Computed values

When Pt₄Ni₅PdCu₂ in I4mm is calculated with GGA-PBEsol, the mixing energy relative to Pt₂Pd₃Cu and Pt₂Ni₃Cu in the P4/mmm structure is -3.178 meV/atom, the Poisson's ratio (Voigt–Reuss–Hill average) is 0.324, the aggregate compressional wave velocity V_P is 4.913 km/s, the S-wave velocity of the polycrystalline material is 2.507 km/s and the θ_D from elastic constants is 359.8 K.